According to CCSD(T)//ωB97X-D3(BJ), Cu(PF₃)⁺ formation from gas-phase CuCl(PF₃) (e⁻ + CuCl(PF₃) → Cu(PF₃)⁺ + Cl + 2e⁻) (remark: not checked against measurements) has a thermochemical threshold energy at 0 K of 11.50 eV.